Task: estimate the r2SCAN+rVV10 result for In2Sn2O5 [P21/c].
Answer: density 6.68 g/cm³, energy above competing phases 53 meV/atom, cohesive energy 4.60 eV/atom and states at Fermi level 0.02 per eV per atom

Task: estimate the r2SCAN+rVV10 result for IrO3 [Cmcm].
Answer: density 8.48 g/cm³, cohesive energy 4.52 eV/atom and states at Fermi level 0.551 per eV per atom

In experiments on SnSe (Pnma), the density is 6.179 g/cm³ (273 K).
Q: What does vdW-DF3-opt2 give for orthorhombic tin selenide [Pnma, No. 62]?
A: The density is 6.07 g/cm³ and the energy above competing phases is -93 meV/atom.

Q: What does DFT (r2SCAN) give for CaSc$_{2}$Ni [Pnma, No. 62]?
A: The density is 3.33 g/cm³, the energy above competing phases is 173 meV/atom, the cohesive energy is 3.78 eV/atom and the states at Fermi level is 0.96 per eV per atom.